formula & symmetry & case & functional & remark & result \\
\hline
rhombohedral Ho1 Na1 O2 & R-3m, No. 166 & - & DFT (r2SCAN) & - & volume 13.6 Å³ per atom \\
Ga4SbAs3 & Pm & - & DFT (PBEsol) & - & energy relative to the P63mc order 4.573 meV/atom \\
orthorhombic Bi1 Sb1 Y2 Zr2 & Cmmm, No. 65 & - & DFT (r2SCAN) & - & volume 26.0 Å³ per atom \\
triclinic Ag1 I6 Na1 & P-1, No. 2 & under biaxial strain of -0.75% in the (001) plane & DFT (PBEsol) & doubtful & hole mass (harmonic mean over directions) 0.253 m_e \\
orthorhombic Al2 Fe1 Mn3 Zn2 & Fmmm, No. 69 & - & DFT (r2SCAN) & - & density of states within about 0.2 eV of the Fermi level 0.435 states/eV per atom; spin polarisation near the Fermi level -34.30 %; shear modulus (Hill average) 74.64 GPa; Young's modulus (Hill average) 184.9 GPa; largest spin moment on one atom 3.275 μB; Poisson's ratio (Hill average) 0.239 \\
tetragonal Ge1 N4 Y2 Zn1 & I-42m, No. 121 & - & M11 & - & computed smallest direct gap 8.043 eV \\
trigonal Nb1 Rh6 W1 & P-3m1, No. 164 & - & PET-OMat-S (machine-learned potential) & - & shear modulus (Hill average) 123.0 GPa; Young's modulus (Hill average) 318.2 GPa; elastic constant C11 431.5 GPa; elastic constant C12 153.8 GPa; elastic constant C13 166.6 GPa; elastic constant C33 477.2 GPa \\
cubic Al1 Mn6 Ni1 & Pm-3, No. 200 & - & DFT (r2SCAN) & - & volume 14.5 Å³ per atom \\
Pd6Mg2B & Fm-3m & - & hybrid DFT (HSE06) & doubtful: it includes the strain energy of another functional's geometry & energy of formation -0.76 eV per atom \\
ordered W$_{0.5}$Mo$_{0.5}$S$_{1.5}$Se$_{0.5}$ & - & free-standing 2D crystal & DFT (PBEsol) & - & mean electron mass 0.45 electron masses \\
tetragonal Co12 Fe1 Pt3 & P4/mmm, No. 123 & - & MACE-MPA-0 (machine-learned potential) & - & lowest optical phonon at the zone centre (negative if imaginary) 66.24 cm⁻¹ \\
SbN9 & R-3 & at 1 GPa & GW (G0W0 from HSE06) & - & computed band gap 5.03 eV \\